First-principles data

We ran vdW-DF2 on the (11-20) surface of C40 TiSi2 in P6222 (8.6 Å film) (remark: doubtful: it includes the strain energy of another functional's geometry) and found that its surface energy is 1.4 J/m².
We ran r²SCAN+D3(BJ) on the (001) VTaO₄ surface in P2₁/c, No. 14 (10.0 Å thick) (remark: doubtful: it includes the strain energy of another functional's geometry) and found that its surface energy is 1.7 J/m².
We ran DFT (PBEsol) on the (100) uranium oxyselenide surface in P4/nmm, No. 129 (5.7 Å thick) and found that its surface energy is 1.2 J/m².
We ran MACE-MPA-0 (machine-learned potential) on the (110) Pt₂PdCu₃ surface in P4/mmm, No. 123 (5.8 Å thick) and found that its surface energy is 1.6 J/m².
We ran r2SCAN meta-GGA on the (001) VPd surface in P4/nmm, No. 129 (11.9 Å thick) and found that its surface energy is 1.7 J/m².
We ran PET-OMAD-S (machine-learned potential) on the (010) Ir₂Rh₃ surface in P2₁/m, No. 11 (7.6 Å thick) and found that its surface energy is 2.9 J/m².
We ran HSE12s+SOC on the (110) Ta₃MoSi₂ surface in Fmm2, No. 42 (6.5 Å thick) (remark: doubtful: it includes the strain energy of another functional's geometry) and found that its surface energy is 2.7 J/m².
We ran r2SCAN meta-GGA on the (100) B₃N₂P surface in I-4m2, No. 119 (6.9 Å thick) and found that its surface energy is 1.3 J/m².
We ran HSEsol+SOC on the (11-20) Mg₂Pd₃Sb surface in P-3m1, No. 164 (9.1 Å thick) (remark: doubtful: it includes the strain energy of another functional's geometry) and found that its surface energy is 1.0 J/m².
When the (010) KGeF₂Cl surface in P2₁/m, No. 11 (11.7 Å thick) is calculated with r²SCAN+D3(BJ), the surface energy is 0.2 J/m².
We ran r2SCAN meta-GGA on the (100) NiAlNO surface in P4/nmm, No. 129 (5.3 Å thick) and found that its surface energy is 1.0 J/m².
We ran r2SCAN meta-GGA on the (11-20) Cr₄AlGeC₂ surface in P-6m2, No. 187 (5.7 Å thick) (remark: doubtful: the reference from which the result counts may be unsound) and found that its surface energy is 1.8 J/m².
We ran DFT (PBEsol) on the (101) Au₂SiTe₄ surface in I-42m, No. 121 (5.2 Å thick) and found that its surface energy is 0.3 J/m².
When the (11-20) ordered Cd₀.₈Zn₀.₂S surface in R3m, No. 160 (4.0 Å thick) is calculated with r²SCAN+D4+SOC (remark: doubtful: it includes the strain energy of another functional's geometry), the surface energy is 0.5 J/m².
When the (110) Al₃PAs₂ surface in Cmc2₁, No. 36 (11.9 Å thick) is calculated with HSE06 hybrid DFT, the surface energy is 0.8 J/m².
We ran DFT (PBEsol) on the (110) neodymium nitride surface in Fm-3m, No. 225 (8.8 Å thick) and found that its surface energy is 1.4 J/m².
When the (100) ZrPd₃ surface in I4/mmm, No. 139 (7.9 Å thick) is calculated with HSE06 hybrid DFT (remark: doubtful: it includes the strain energy of another functional's geometry), the surface energy is 1.9 J/m².
When the (110) surface of Ti4Co5Ag in P4/mmm (4.2 Å film) is calculated with DFT (PBEsol), the surface energy is 2.0 J/m².
When the (100) TaAlB surface in Cmcm, No. 63 (9.9 Å thick) is calculated with r2SCAN meta-GGA, the surface energy is 3.0 J/m².
We ran MACE-MPA-0 (machine-learned potential) on the (110) FeZn₂ surface in I4/mmm, No. 139 (9.1 Å thick) and found that its surface energy is 1.2 J/m².
We ran HSE12s+SOC on the (11-20) surface of LuPtP in P-6m2 (10.1 Å film) (remark: doubtful: it includes the strain energy of another functional's geometry) and found that its surface energy is 1.6 J/m².
We ran MACE-MPA-0 (machine-learned potential) on the (10-10) In₂Sn₇ surface in P-31m, No. 162 (14.8 Å thick) and found that its surface energy is 0.3 J/m².
When the (11-20) In₃Te₂ surface in R-3m, No. 166 (6.5 Å thick) is calculated with vdW-DF3-opt1 (remark: doubtful: it includes the strain energy of another functional's geometry), the surface energy is 0.4 J/m².
We ran HSE06 hybrid DFT on the (110) TaPt surface in P4/nmm, No. 129 (7.1 Å thick) (remark: doubtful: it includes the strain energy of another functional's geometry) and found that its surface energy is 2.2 J/m².
We ran r²SCAN+D3(BJ) on the (001) Sr₂CaAu surface in Pnma, No. 62 (10.7 Å thick) and found that its surface energy is 0.7 J/m².
We ran r2SCAN meta-GGA on the (100) V₃W₃Mo₂ surface in Immm, No. 71 (7.7 Å thick) and found that its surface energy is 3.6 J/m².
We ran DFT-LDA on the (010) ZrSb surface in Cmcm, No. 63 (10.4 Å thick) (remark: doubtful: it includes the strain energy of another functional's geometry) and found that its surface energy is 1.1 J/m².
We ran r²SCAN+rVV10 on the (001) Zr₂In surface in C2/m, No. 12 (20.7 Å thick) and found that its surface energy is 1.7 J/m².
When the (101) scheelite calcium tungstate surface (14.2 Å thick) is calculated with HISS (remark: doubtful: it includes the strain energy of another functional's geometry), the surface energy is 0.6 J/m².
We ran DFT (PBEsol) on the (11-20) Ti₄C₂PSe surface in P-6m2, No. 187 (6.4 Å thick) and found that its surface energy is 2.4 J/m².
We ran SevenNet-0 (machine-learned potential) on the (10-10) surface of α-UO3 in P-3m1 (16.3 Å film) and found that its surface energy is 0.4 J/m².
When the (10-10) potassium bismuth sulfide surface in P-3m1, No. 164 (10.5 Å thick) is calculated with r2SCAN meta-GGA, the surface energy is 0.3 J/m².